We ran optB88-vdW//rev-vdW-DF2 on SiCH3* + H* → CH4* + Si* on an Si-terminated CoSi2(111) slab (remark: not checked against measurements) and found that its energy of reaction with all species adsorbed separately is 0.39 eV.

We ran r2SCAN+rVV10 on Mo5/Ag(111) (most stable flat-lying geometry) and found that its shortest intracluster Mo–Mo distance is 2.15 Å, its shortest bond length to surface Ag is 2.77 Å, its overall charge state of the cluster from Bader charge analysis is 1.05 e, its ms of the cluster (Hirshfeld, net) is 3.3 μB and its cluster–substrate binding energy excluding the relaxation of the detached cluster (positive = bound) is 7.69 eV.

We ran B3LYP-D4/C-PCM on the cleavage of the Ge–O bond by H2O2 (O–O bond retained) in water for the Ge(OH)3-OGeH3 cluster model of GeO2 (3 additional explicit H₂O, etchant at 1 mol L⁻¹, associative reaction path) (remark: this method missed its lab check) and found that its G(top) − G(bottom) at 25 °C for the two points that set the ωB97M-V barrier is 50.5 kJ/mol.

When a C atom (in C4H11NSi; bonded to 3 H and Si) of the adsorbed product of the step O-SiMe2(NMe2)* + H → O-SiMe(NMe2)(CH2)* + H2 (earlier: SiMe2(NMe2)2 binds at O-H and loses NMe2 as HNMe2) on α-cristobalite SiO2(101) with 4.9 Q³ silanols/nm² (θ = 0.61 nm⁻²) is calculated with r2SCAN+rVV10 (remark: the product may have lower forms), the r(C-H) is 1.09 Å, the r(C-Si) is 1.85 Å and the height along the surface normal, measured from the adsorbate-free slab's topmost heavy atom is 1.8 Å.

When a Zn atom (with a share of the trapped electrons; neighbours O at 2.02, 2.03 and 2.07 Å; nearest metal Ga at 2.63 Å; 1.59 Å from the defect) at an O vacancy holding one H (charge -1; as H on metal; the missing O was bonded to 1 Ga and 2 Zn; nearest metals Zn at 1.3 Å, Zn at 1.6 Å, Ga at 1.7 Å, In at 3.1 Å and Zn at 3.5 Å) in amorphous InGaZnO4 of low density (5.24 g/cm³) is calculated with HSE06 on r2SCAN geometries (remark: such values missed their lab check; a learned potential made the glass; metals trap two of the electrons, and in HSE06 such forms are almost never as stable as charge +1), the zinc-67 quadrupolar coupling C_Q is -15.9 MHz and the ηQ is 0.47.

When the aluminum nitride AlN (space group P63mc, no. 186) (wurtzite, (0001)[1-100] shear under constant 2 GPa hydrostatic tension, other stress components relaxed, stress and strain relative to the hydrostatic state) is calculated with DFT-r2SCAN, the lowest phonon frequency at 28% shear strain (small-supercell wavevectors, translational modes excluded, negative if imaginary) is 2.56 THz.

When the gas-phase dissociation PH2(NEt2) → PH2 + NEt2 is calculated with PBE0-D3(BJ)//ωB97X-D3(BJ) (remark: not checked against measurements), the dissociation energy at 0 K is 2.61 eV.

We ran r2SCAN ΔSCF on r2SCAN+rVV10 geometries on a surface O atom (bonded to H and Ga; accepting 2 H bonds from O; 0.6 Å below the surface's top heavy atom; one of 2 alike) of hydroxylated β-Ga2O3(010), with 5.8 terminal OH and 5.8 bridging OH per nm² (remark: its lab check passed, but had no case like this) and found that its O 1s BE (vs. E_vac, one-point calibration to experiment) is 536.90 eV, its EB(O 1s) − EB(substrate O 1s) is 1.16 eV, its O 1s core-level shift excluding final-state screening, relative to the same line of the substrate is 0.12 eV and its core-hole screening contribution to the O 1s BE shift relative to the substrate signal is 1.04 eV.

We ran rev-vdW-DF2 on BH2OH/Mo(110) (remark: this method missed its lab check on binding energies) and found that its free energy of adsorption with harmonic vibrational contributions at 200 °C and 10 Pa is -0.89 eV, its free energy of adsorption with harmonic vibrational contributions at 300 °C and 10 Pa is -0.62 eV and its free energy of adsorption with harmonic vibrational contributions at 400 °C and 10 Pa is -0.35 eV.

We ran HSE06-D3(BJ)//r2SCAN+rVV10 on the reaction Zr* + Hhfac(g) → Zr(hfac)* + H* (on O) at a top Zr atom (originally bonded to 6 O) on clean m-ZrO2(-111) (1.33 nm² surface cell) (remark: not checked against measurements) and found that its reaction energy ΔE for taking up the ligand is -2.89 eV.

When polar orthorhombic HfO2 (space group Pca2_1) with 3.12% of the cations replaced by Gd and 1.56% of the anions replaced by F (relaxed lattice parameters and positions (zero stress), one Hf31GdO63F SQS, no configurational averaging) is calculated with r2SCAN+rVV10, the Q_Bader(Gd), mean is 2.22 e, the Q_Bader(Hf), mean is 2.73 e, the Q_Bader(O), mean is -1.37 e and the Q_Bader(F), mean is -0.82 e.

We ran BEEF-vdW on rescaled rev-vdW-DF2 geometries on one Cl atom filling a single Ta vacancy 4.0 Å beneath the Al-terminated (110) facet of Al3Ta (relaxed Cl position: off-site) (remark: the same calculation in rev-vdW-DF2 missed its lab check on pure metals) and found that its substitution energy of Cl for Ta (Cl referenced to gas-phase HCl minus ½ H2, Ta to solid Ta) is 2.99 eV.

When Zn-site Sn with added H close to the a-Al2O3/a-InGaZn4O7 interface (a-InGaZn4O7 side of interface 1, d = 2.3 Å) is calculated with DFT-HSE06 (remark: one site in one model; this method missed its lab check), the isotropic Sn-119 hyperfine coupling constant of the atom with the largest spin density, charge state +2 is -13278.0 MHz.

When Al(CH2CHCH2)Cl2 adsorbed on Al/Rh-terminated RhAl(110) is calculated with r2SCAN+rVV10//rev-vdW-DF2 (remark: the same calculation in rev-vdW-DF2 missed its lab check on binding energies), the free energy of adsorption with harmonic vibrational contributions at 200 °C and 10 Pa is -1.38 eV, the free energy of adsorption with harmonic vibrational contributions at 300 °C and 10 Pa is -1.08 eV and the free energy of adsorption with harmonic vibrational contributions at 400 °C and 10 Pa is -0.78 eV.

We ran DFT-HSE06 on N_O in amorphous In-Ga-Zn-O (In:Ga:Zn = 4:2:3) (at the oxygen site bound to gallium at 1.89 and 1.92 Å and to indium at 2.29 and 2.30 Å prior to defect formation) (remark: a learned potential made the glass; not checked against measurements, and a related check on crystals missed; one site in one model) and found that its (1+/1-) transition level above the valence band is 1.52 eV.

We ran ωB97M-V//r2SCAN+rVV10 on atomic O adsorbed on fluorinated anatase TiO2(101), with 5.2 terminal F and 5.2 bridging F per nm² (θ = 0.86 nm⁻²) (remark: not checked against measurements) and found that its adsorbate binding energy Eb (more negative = stronger binding) is -1.37 eV and its E(adsorbate/surface) − E(surface) − ½E(O2) is 1.31 eV.

We ran DFT-HSE06 on boron on the oxygen site (B_O) in bixbyite In2O3 (space group Ia-3, no. 206) and found that its highest stable charge state is 5 e and its lower limit of the stable charge states is 0.00 e.

We ran r2SCAN-D4//ωB97X-D3(BJ) on the gas-phase ion-pair formation e⁻ + In(CH2Ph)Cl2 → InCl2⁻ + CH2Ph⁺ + e⁻ (remark: not checked against measurements) and found that its thermochemical threshold Eth(0 K) is 6.02 eV.

We ran ωB97M-V/SMD//B3LYP-D4 with no outer waters on aqueous [Ce(HO2)2(OH)(H2O)4] (roughly square antiprismatic, doublet, ligand bound by 2 O and 1 OH, protonated at O and coordinated O; ligand, in any protonation state: peroxide) and found that its ε_HOMO is -7.831 eV, its orbital energy of the possibly diffuse LUMO is 0.461 eV, its solvation free energy (continuum model) is -299.7 kJ/mol and its dipole moment μ is 19.33 D.

We ran optB88-vdW//rev-vdW-DF2 on SiBr2Cl* → SiBrCl* + Br* on the Si-terminated TaSi2(10-12) surface (remark: the same calculation in rev-vdW-DF2 missed its lab check) and found that its activation energy (Ea) relative to the adsorbed reactant state is 0.17 eV.

We ran scalar-relativistic Hartree-Fock on the Ne–Ni pair (neutral atoms, isolated) (lowest state found, head-on (180° c.m. scattering), c.m. energies) (remark: not checked against measurements) and found that its r_min(E = 1000 eV) is 0.4084 Å and its r_min(E = 3000 eV) is 0.2655 Å.

We ran PBE0-D3(BJ) on the gas-phase reaction MgCl(NCO) → MgCl + NCO (remark: not checked against measurements) and found that its ΔH_diss(298 K) of the bond is 442.4 kJ/mol and its ΔS(298 K, 1 bar) for the reaction is 154 J/(mol K).

When the reaction P=O + H2O → P(OH)-OH of one molecule with one P=O bond in BPSG oxide with atomic ratios B/Si = 3/14 and P/Si = 2/14 (simulation cell Si28B6P4O75) (for one 1.45 Å bond taken as typical, with the attacked P fourfold coordinated by O at 1.45, 1.56, 1.57 and 1.61 Å and the doubly bonded O 1-fold coordinated by P) is calculated with r2SCAN+rVV10 (remark: barely checked against measurements; the glass is a bond-switching model; probably about 0.2 eV too low, to judge by coupled cluster on molecules), the barrier height ΔE‡ relative to the infinitely separated molecule and glass is 0.81 eV and the activation energy Ea from the lowest-energy pre-reaction state at the bond is 1.51 eV.

When the gas-phase reaction Al(N(CH3)2)2(dmap) → Al(N(CH3)2)(dmap) + N(CH3)2 (dmap: 1-dimethylamino-2-propoxide) is calculated with a collision-limit estimate on PBE0-D3(BJ) with Lindemann falloff (remark: not checked against measurements), the log10(k_max / s⁻¹) at 300 °C in 100 Pa N2, with k_max an upper bound on the rate constant is -13.8.